First-principles data

According to transition-state theory on r2SCAN+rVV10, the reaction [C5H9O2]* + Mo(CO)6 → [C5H9O2]Mo(CO)5* + CO at a full inhibitor layer of pivalic acid (bound by tBuCOOH → C5H9O2* + ½ H2; 3.9 per nm²), less one molecule per cell, on bare TiN(100) (1.78 nm² cell, gas at 10 Pa) (remark: not checked against measurements; from a constrained structure, not a true saddle; its electronic state is in doubt; with estimated vibrations) has a log10 of the prefactor of the reaction from the adsorbed state in s⁻¹ (250 °C) of 10.6 and a log10 of the rate constant of the reaction from the adsorbed state in s⁻¹ (250 °C) of -32.0.
At the transition-state theory on r2SCAN+rVV10 level, the reaction [C4H9S]* + Ru(EtCp)2 → EtCp* + [C4H9S]Ru(EtCp) (Ru(EtCp)2 = bis(ethylcyclopentadienyl)ruthenium) at a full inhibitor layer of butanethiol (bound by BuSH → C4H9S* + ½ H2; 5.9 per nm²), less one molecule per cell, on clean copper (100) surface (lateral cell area 1.01 nm², under 10 Pa of gas) (remark: not checked against measurements; a higher saddle may lie on the way; an inhibitor lifts off the surface, over an unknown barrier; crowded by its periodic images; from a constrained structure, not a true saddle; includes a rearrangement of the surface; the reference layer relaxed to a lower form; the top may be a constrained point on the way into the layer; with estimated vibrations) shows a log10 of the prefactor of the reaction from the adsorbed state in s⁻¹ (250 °C) of 13.7 and a log10 of the rate constant of the reaction from the adsorbed state in s⁻¹ (250 °C) of -18.5.
At the transition-state theory on r2SCAN+rVV10 level, the reaction [C4H11O3Si]H* + Ru(EtCp)2 → [C4H11O3Si]Ru(EtCp)* + EtCpH (Ru(EtCp)2 = bis(ethylcyclopentadienyl)ruthenium) at a full inhibitor layer of butyltrihydroxysilane (bound by Si(nBu)(OH)3 → SiC4H11O3* + ½ H2; 5.1 per nm²) on clean ruthenium (0001) surface (lateral cell area 1.57 nm², under 10 Pa of gas) (remark: not checked against measurements; from a constrained structure, not a true saddle; with estimated vibrations) shows a log10 of the prefactor of the reaction from the adsorbed state in s⁻¹ (250 °C) of 12.8 and a log10 of the rate constant of the reaction from the adsorbed state in s⁻¹ (250 °C) of -32.8.
According to transition-state theory on r2SCAN+rVV10, the reaction Hf(NMe2)4 → Hf(NMe2)3* + NMe2* (Hf(NMe2)4 = tetrakis(dimethylamido)hafnium) at a full inhibitor layer of acetic acid (bound by AcOH → C2H3O2* + ½ H2; 7.2 per nm²) on bare Pt(111) (1.67 nm² cell, gas at 10 Pa) (remark: not checked against measurements; a surface atom is drawn up, over an unknown barrier; from a constrained structure, not a true saddle; the inhibitors move aside, over an unknown barrier; with estimated vibrations) has a log10 of the prefactor of the reaction from the adsorbed state in s⁻¹ (250 °C) of 7.9 and a log10 of the rate constant of the reaction from the adsorbed state in s⁻¹ (250 °C) of -17.5.
At the transition-state theory on r2SCAN+rVV10 level, the reaction N-H* + Hf(MeCp)2Me(OMe) → N-Hf(MeCp)2Me* + MeOH (Hf(MeCp)2Me(OMe) = methoxo(methyl)bis(methylcyclopentadienyl)hafnium) on amorphous Si<sub>2</sub>N<sub>2</sub>O functionalized with NH<sub>2</sub> at 1.7/nm², OH at 3.4/nm² and NH at 3.4/nm² (lateral cell area 1.18 nm², under 10 Pa of gas) (remark: this method missed its lab check on sticking probabilities; its edge-sharing tetrahedra may be unusually reactive; one patch of a glass that a learned potential made; the slab has a lower form; with estimated vibrations) shows a log10 of the prefactor of the reaction from the adsorbed state in s⁻¹ (250 °C) of 11.1 and a log10 of the rate constant of the reaction from the adsorbed state in s⁻¹ (250 °C) of -0.6.
According to transition-state theory on r2SCAN+rVV10, the reaction [C8H17O3P]H* + HfCp(NMe2)3 → [C8H17O3P]Hf(C5H5)(NMe2)2* + HNMe2 (HfCp(NMe2)3 = (cyclopentadienyl)tris(dimethylamido)hafnium) at a full inhibitor layer of octylphosphonic acid (bound by OctPO3H2 + OH* → PC8H18O3* + H2O; 4.1 per nm²), less one molecule per cell, on non-crystalline SiO<sub>2</sub> with 4.1 surface OH groups per square nanometer (lateral cell area 1.45 nm², under 10 Pa of gas) (remark: not checked against measurements; from a constrained structure, not a true saddle; one patch of a glass that a learned potential made; the reference layer relaxed to a lower form; the slab has a lower form; the top is only an upper limit; the top may be a constrained point on the way into the layer; with estimated vibrations) has a log10 of the prefactor of the reaction from the adsorbed state in s⁻¹ (250 °C) of 10.6.
At the transition-state theory on r2SCAN+rVV10 level, the reaction MoCl5 → MoCl4* + Cl* at a full inhibitor layer of acetylacetone (enol) (bound by Hacac + OH* → C5H7O2* + H2O; 3.0 per nm²) on hydroxylated monoclinic ZrO<sub>2</sub>(-111) facet bearing 4.5 bridging OH groups per square nanometer (lateral cell area 1.33 nm², under 10 Pa of gas) (remark: not checked against measurements; from a constrained structure, not a true saddle; the adsorbed precursor is ionized, so this holds only at about one per cell; the inhibitors move aside, over an unknown barrier; the top may be a constrained point on the way into the layer; with estimated vibrations) shows a log10 of the prefactor of the reaction from the adsorbed state in s⁻¹ (400 °C) of 12.0 and a log10 of the rate constant of the reaction from the adsorbed state in s⁻¹ (400 °C) of -0.6.
At the transition-state theory on r2SCAN+rVV10 level, the reaction HfCl4 → HfCl3* + Cl* at a full inhibitor layer of pinacolborane (bound by HBpin + H* → BC6H12O2* + H2; 3.3 per nm²) on non-crystalline HfO<sub>2</sub> with 6.7 surface OH groups per square nanometer (lateral cell area 1.19 nm², under 10 Pa of gas) (remark: not checked against measurements; from a constrained structure, not a true saddle; one patch of a glass that a learned potential made; the top may be a constrained point on the way into the layer; with estimated vibrations) shows a log10 of the prefactor of the reaction from the adsorbed state in s⁻¹ (250 °C) of 11.4 and a log10 of the rate constant of the reaction from the adsorbed state in s⁻¹ (250 °C) of -19.0.
According to transition-state theory on r2SCAN+rVV10, the reaction Al(iBu)3 → C12H26Al* + H* (by C-H scission; Al(iBu)3 = triisobutylaluminium) at a full inhibitor layer of aniline (bound by aniline → C6H6N* + ½ H2; 2.7 per nm²) on clean tungsten (110) surface (lateral cell area 1.48 nm², under 10 Pa of gas) (remark: not checked against measurements; with estimated vibrations) has a log10 of the prefactor of the reaction from the adsorbed state in s⁻¹ (250 °C) of 13.1 and a log10 of the rate constant of the reaction from the adsorbed state in s⁻¹ (250 °C) of -3.9.
At the transition-state theory on r2SCAN+rVV10 level, the reaction Ru(EtCp)(NC4H4) → Ru(EtCp)* + NC4H4* (Ru(EtCp)(NC4H4) = (ethylcyclopentadienyl)(pyrrolyl)ruthenium) on clean cobalt (0001) surface (lateral cell area 0.84 nm², under 10 Pa of gas) (remark: this method missed its lab check on sticking probabilities; crowded by its periodic images; from a constrained structure, not a true saddle; the adsorbed molecule has a nearly broken bond; with estimated vibrations) shows a log10 of the prefactor of the reaction from the adsorbed state in s⁻¹ (250 °C) of 12.9 and a log10 of the rate constant of the reaction from the adsorbed state in s⁻¹ (250 °C) of 6.0.
According to transition-state theory on r2SCAN+rVV10, the reaction [C6H6N]* + Ru(tmm)(CO)3 → [C6H6N]Ru(tmm)(CO)2* + CO (Ru(tmm)(CO)3 = tricarbonyl(trimethylenemethane)ruthenium) at a full inhibitor layer of aniline (bound by aniline → C6H6N* + H*; 2.7 per nm²), less one molecule per cell, on unpassivated a-Al<sub>2</sub>O<sub>3</sub> slab without adsorbates (lateral cell area 1.11 nm², under 10 Pa of gas) (remark: not checked against measurements; from a constrained structure, not a true saddle; one patch of a glass that a learned potential made; with estimated vibrations) has a log10 of the prefactor of the reaction from the adsorbed state in s⁻¹ (250 °C) of 14.1 and a log10 of the rate constant of the reaction from the adsorbed state in s⁻¹ (250 °C) of -11.5.
At the transition-state theory on r2SCAN+rVV10 level, the reaction RuCpEt(CO)2 → C9H9O2Ru* + H* (by C-H scission, on the surface's metal atoms; RuCpEt(CO)2 = dicarbonyl(cyclopentadienyl)(ethyl)ruthenium) on clean distorted cubic-phase TaN(100) (lateral cell area 1.54 nm², under 10 Pa of gas) (remark: this method missed its lab check on sticking probabilities; a structure isn't fully relaxed; the ideal slab's distortion is peculiar to this cell; with estimated vibrations) shows a log10 of the prefactor of the reaction from the adsorbed state in s⁻¹ (250 °C) of 13.2 and a log10 of the rate constant of the reaction from the adsorbed state in s⁻¹ (250 °C) of 0.2.
At the transition-state theory on r2SCAN+rVV10 level, the reaction O-H* + Ru(EtCp)(dmpd) → O-Ru(dmpd)* + EtCpH (Ru(EtCp)(dmpd) = (2,4-dimethylpentadienyl)(ethylcyclopentadienyl)ruthenium) on a-WO<sub>3</sub> surface (4.1 OH nm⁻²) representing the native oxide of tungsten (lateral cell area 1.46 nm², under 10 Pa of gas) (remark: this method missed its lab check on sticking probabilities; one patch of a glass that a learned potential made) shows a log10 of the prefactor of the reaction from the adsorbed state in s⁻¹ (250 °C) of 12.9 and a log10 of the rate constant of the reaction from the adsorbed state in s⁻¹ (250 °C) of 5.5.
At the transition-state theory on r2SCAN+rVV10 level, the reaction Ru(tmm)(CO)3 → Ru(tmm)(CO)2* + CO (Ru(tmm)(CO)3 = tricarbonyl(trimethylenemethane)ruthenium) at a full inhibitor layer of (dimethylamino)trimethylsilane (bound by SiMe3(NMe2) + H* → SiC3H9* + C2H7N; 2.7 per nm²), less one molecule per cell, on amorphous MoO3 with 4.1 OH per nm² (a model of molybdenum's native oxide) (1.46 nm² cell, gas at 10 Pa) (remark: not checked against measurements; a structure isn't fully relaxed; from a constrained structure, not a true saddle; one patch of a glass that a learned potential made; with estimated vibrations) shows a log10 of the prefactor of the reaction from the adsorbed state in s⁻¹ (250 °C) of 14.0.
According to transition-state theory on r2SCAN+rVV10, the reaction O-H* + RuCpEt(CO)2 → O-Ru(C5H5)(CO)2* + C2H6 (RuCpEt(CO)2 = dicarbonyl(cyclopentadienyl)(ethyl)ruthenium) on wurtzite CoO(0001) with 5.7 bridging OH per nm² (a model of cobalt's native oxide) (1.40 nm² cell, gas at 10 Pa) (remark: this method missed its lab check on sticking probabilities; with estimated vibrations) has a log10 of the prefactor of the reaction from the adsorbed state in s⁻¹ (250 °C) of 11.9 and a log10 of the rate constant of the reaction from the adsorbed state in s⁻¹ (250 °C) of -3.2.
At the transition-state theory on r2SCAN+rVV10 level, the reaction MoCl5 → MoCl4* + Cl* at a full inhibitor layer of aniline (bound by aniline + OH* → C6H6N* + H2O; 3.3 per nm²) on La<sub>2</sub>O<sub>3</sub>(0001) (hexagonal, hydroxylated, 10.0 OH/nm²) (lateral cell area 1.20 nm², under 10 Pa of gas) (remark: not checked against measurements; a higher saddle may lie on the way; an unconfirmed saddle; other bonds change too; the adsorbed precursor is ionized, so this holds only at about one per cell; the inhibitors move aside, over an unknown barrier; the slab has a lower form; the surface has many forms, and lower ones may exist; with estimated vibrations) shows a log10 of the prefactor of the reaction from the adsorbed state in s⁻¹ (400 °C) of 11.2 and a log10 of the rate constant of the reaction from the adsorbed state in s⁻¹ (400 °C) of 6.5.
At the transition-state theory on r2SCAN+rVV10 level, the reaction Ru(cymene)(chd·H)* + H2 → Ru(chd·H)(H2)* + cymene on β-Si3N4(0001) with 6.0 OH and 6.0 NH per nm², carrying the product of O-H* + Ru(cymene)(chd) → O-Ru(cymene)(chd·H)* (lateral cell area 1.50 nm², under 10 Pa of gas) (remark: not checked against measurements; a lower path may exist; from a constrained structure, not a true saddle; the slab has a lower form; with estimated vibrations) shows a log10 of the prefactor of the reaction from the adsorbed state in s⁻¹ (250 °C) of 13.2 and a log10 of the rate constant of the reaction from the adsorbed state in s⁻¹ (250 °C) of -1.3.
According to transition-state theory on r2SCAN+rVV10, the reaction Si3H8 → SiH2(SiH3)* + SiH3* on pristine Ge(100) with tilted dimers in a p(2×2) arrangement (lateral cell area 1.28 nm², under 10 Pa of gas) (remark: this method missed its lab check on sticking probabilities; a lower path may exist; with estimated vibrations) has a log10 of the prefactor of the reaction from the adsorbed state in s⁻¹ (250 °C) of 13.2 and a log10 of the rate constant of the reaction from the adsorbed state in s⁻¹ (250 °C) of 4.1.